linear response in r2SCAN predicts that La2PbSe (P4/mmm, #123) has an electron-phonon coupling constant λ (r2SCAN) of 0.11. HSEsol, of the electrons alone, at long wavelengths predicts that GaSI7 (Pc, #7) has a linear birefringence of 0.337 and a n of 2.233. HSE06, on the structure from r2SCAN+U, of the electrons alone, at long wavelengths gives Ca2RhVO6 (P21/c, #14) a refractive index n (HSE06) of 2.753 and a HSE06 birefringence of 0.052. r2SCAN+rVV10 gives an YbBe2P2(0001) slab (P-3m1, #164) a vacuum work function of 4.2 eV. Boltzmann equation in r2SCAN+rVV10 predicts that Te5S (C2, #5) (temperature: 300) has a r2SCAN BTE lattice thermal conductivity at 300 K, averaged over x, y and z of 1.20 W/m-K, a worst-direction phonon thermal conductivity k_ph at 300 K (Boltzmann transport, r2SCAN) of 0.82 W/m-K, a max/min LTC anisotropy at 300 K (DFT-r2SCAN + BTE) of 2.24, a r2SCAN Boltzmann-equation mean phonon linewidth relative to frequency at 300 K of 2.48 % and a coherence fraction κ_C/(κ_P + κ_C) at 300 K from r2SCAN BTE calculations of 5.80 %. an optimally tuned hybrid (PBE-based, with a spin-orbit correction) predicts that La2BeSiO6 (Fm-3m) has a calculated difference between the minimum direct gap and the fundamental gap with the optimally tuned hybrid functional of 0.00 eV. r2SCAN predicts that V2GeC MAX phase has an E_form of -0.5 eV atom⁻¹. r2SCAN+U gives CuWO4 (P-1) an E_form of -1.7 eV atom⁻¹. vdW-DF-cx predicts that PbPtSe3 (Pnma) has a mass density of 9.27 g/cm^3, a ΔE vs. competing phases of 48 meV per atom and a total density of states (TDOS) at E_F of 0.05 per eV per atom. r2SCAN gives TiW7 (P4/mmm, #123) a bulk modulus of 291 GPa. r2SCAN predicts that Li5Sc4TiRh4TlSn5 (I-4, #82) has a mass density of 7.13 g/cm^3, a ΔE vs. competing phases of 26 meV per atom and an E_coh per atom of 4.14 eV atom⁻¹. r2SCAN with the gap of HSE06, with independent particles predicts that AgGeSbSe3 (P21/c, #14) has a n_max at 1550 nm of 3.60.